DFT results

Within PBEsol, Nb$_2$Mn$_3$Al in P4/mmm (using the V$_2$Mn$_3$Al cell parameters) is found to have a DOS within ~0.2 eV of E$_F$ of 1.118 states/eV per atom, an electron spin polarization in an energy window around E$_F$ of -44.36 % and a maximum local spin moment of 0.490 μB. NbVBr$_6$ in Fm-3m was studied in MS0, where its DOS within ~0.2 eV of E$_F$ equals 0.572 states/eV per atom, its electron spin polarization in an energy window around E$_F$ equals -99.87 % and its maximum local spin moment equals 2.600 μB. Within HSE06, In5PSb4 in Cmmm (at 2 GPa) is found to have a DOS within ~0.2 eV of E$_F$ of 0.362 states/eV per atom. ZrNi$_3$Ge$_4$ in Pm was studied in r2SCAN, where its DOS within ~0.2 eV of E$_F$ equals 0.444 states/eV per atom. Within r2SCAN, Rh$_3$Zn$_2$Sb in P-3m1 is found to have a DOS within ~0.2 eV of E$_F$ of 0.531 states/eV per atom. Ti4GaC2O in P-6m2 was studied in HISS, where its DOS within ~0.2 eV of E$_F$ equals 0.263 states/eV per atom. TaTi$_2$SiC$_4$ in P3m1 ((10-10) in-plane biaxial strain of -1.5%) was studied in PBEsol, where its DOS within ~0.2 eV of E$_F$ equals 0.279 states/eV per atom, its energy difference ΔE with respect to the unstrained lattice equals 5.476 meV/atom and its average of the two in-plane principal stresses (tension taken as positive) equals -4.728 GPa. Within PBEsol+SOC, HoCoC in P42/mmc is found to have a DOS within ~0.2 eV of E$_F$ of 1.635 states/eV per atom, a maximum local spin moment of 3.585 μB and a highest atom-resolved orbital moment m$_L$ in absolute value of 4.020 μB. Within vdW-DF-C09, PtAg3Cu4 in Pmm2 (+1.5% biaxial strain in the (100) plane, other dimensions held) is found to have a DOS within ~0.2 eV of E$_F$ of 0.246 states/eV per atom. Within optB88-vdW, TaRhNi4 in F-43m (-1% biaxial strain in the (111) plane) is found to have a DOS within ~0.2 eV of E$_F$ of 1.085 states/eV per atom. Ru$_8$Ga in I4/mmm (using the Cu$_8$Ga cell parameters) was studied in AM05, where its DOS within ~0.2 eV of E$_F$ equals 0.698 states/eV per atom. SnBiS in C2/m was studied in vdW-DF-cx, where its DOS within ~0.2 eV of E$_F$ equals 0.250 states/eV per atom. InGeP in P6$_3$mc ((11-20) in-plane biaxial strain of -4.5%) was studied in HSE06, where its DOS within ~0.2 eV of E$_F$ equals 0.271 states/eV per atom. Within optB88-vdW, HfZr2CoNi2Al3 in Amm2 is found to have a DOS within ~0.2 eV of E$_F$ of 0.702 states/eV per atom. Within TM, MgSc2Fe in P4/mmm (+2% biaxial strain in the (001) plane, other dimensions held) is found to have a DOS within ~0.2 eV of E$_F$ of 0.419 states/eV per atom, an energy difference ΔE with respect to the unstrained lattice of 8.225 meV/atom and an average of the two in-plane principal stresses (tension taken as positive) of 3.748 GPa. Within WC, HfZrCo$_2$Au$_2$Zn$_2$ in P-4m2 is found to have a DOS within ~0.2 eV of E$_F$ of 0.687 states/eV per atom, an electron spin polarization in an energy window around E$_F$ of -11.09 % and a maximum local spin moment of 0.919 μB. Within vdW-DF2, ordered Hf$_{0.25}$Zr$_{0.75}$N in C2/m (-0.75% axial strain in the [100] direction) is found to have a DOS within ~0.2 eV of E$_F$ of 0.355 states/eV per atom, an energy difference ΔE with respect to the unstrained lattice of 0.675 meV/atom and a σ$_{uniaxial}$ (tensile > 0) of -2.121 GPa. HfVSe$_3$Te in P3m1 was studied in rVV10+SOC, where its DOS within ~0.2 eV of E$_F$ equals 0.476 states/eV per atom, its maximum local spin moment equals 1.295 μB and its highest atom-resolved orbital moment m$_L$ in absolute value equals 0.022 μB. AuSnBi in I4mm was studied in rVV10, where its DOS within ~0.2 eV of E$_F$ equals 0.437 states/eV per atom. Ti$_2$Co$_3$Ga in R-3m was studied in BEEF-vdW, where its DOS within ~0.2 eV of E$_F$ equals 1.022 states/eV per atom. NiSnPd$_3$Al in P-6m2 was studied in PBEsol, where its DOS within ~0.2 eV of E$_F$ equals 0.446 states/eV per atom. WNi4Al3 in I4/mmm (-2% uniaxial strain along [001]) was studied in PBEsol, where its DOS within ~0.2 eV of E$_F$ equals 0.482 states/eV per atom, its energy difference ΔE with respect to the unstrained lattice equals 2.023 meV/atom and its σ$_{uniaxial}$ (tensile > 0) equals -3.040 GPa. HfZrTaSe$_6$ in R3 was studied in LDA, where its DOS within ~0.2 eV of E$_F$ equals 0.372 states/eV per atom. Sr$_2$Pt$_3$LiBi$_4$ in P-4m2 was studied in r2SCAN, where its DOS within ~0.2 eV of E$_F$ equals 0.356 states/eV per atom.